sapphire (aluminum oxide), N–vacancy complex (N_O–V_O); PBE0 (remark: at or just beyond a band edge in HSE06); trap level Et − Ev (-/3-): 8.61 eV; trap depth Ec − Et (-/3-): 0.24 eV